{"formula": "PdNi5PtGe4", "sg": "P3m1", "case": "neutral Pt-on-Ge antisite (7-fold site), 33-atom cell, from the pure elements", "xc": "PBEsol", "formation energy [eV]": 1.46}
{"formula": "Hf2 O7 Pb1 Zr1", "sg": "P2_1/m, no. 11", "xc": "HSE06", "computed band gap [eV]": 4.30}
{"formula": "CsC", "sg": "P31m", "case": "neutral Cs vacancy (site 2 of 2), 36-atom cell", "xc": "PBEsol", "net spin moment of the cell [μB]": 0.998, "largest spin moment on one atom [μB]": 0.053}
{"formula": "F3 Pd1", "sg": "P321, no. 150", "case": "point defect Au_Pd (site 1 of 2), sublattice concentration 1/9", "xc": "r²SCAN", "density of states within about 0.4 eV of the Fermi level [states/eV per atom]": 0.299}
{"formula": "ordered Rb1.5K0.5ZnGe", "sg": "Pm, no. 6", "xc": "vdW-DF2", "computed widest gap near the Fermi level [eV]": 0.247, "computed gap between filled and empty levels [eV]": 0.247}
{"formula": "ferroelectric orthorhombic ZrO2", "case": "(110) surface, 7.3 Å thick", "experimental value": "ZrO2 (amorphous): mean surface energy 0.5 J/m² (surface in air, drop solution calorimetry)", "xc": "HSEsol", "remark": "doubtful: it includes the strain energy of another functional's geometry", "surface energy [J/m2]": 1.58}
{"formula": "Te", "sg": "Pm-3m, no. 221", "case": "(001) surface, 9.5 Å thick", "xc": "r²SCAN", "remark": "doubtful: the cells may differ in a second way, such as a distortion that only some of them made, so their differences needn't come from the stated change", "surface energy [J/m2]": 0.17}
{"formula": "Ag1 Al5 Ga1", "sg": "P4/mmm, no. 123", "case": "point defect V_Ga^{0}, pure-element reservoirs, 28-atom supercell", "xc": "PBEsol", "remark": "doubtful", "formation energy [eV]": 0.92}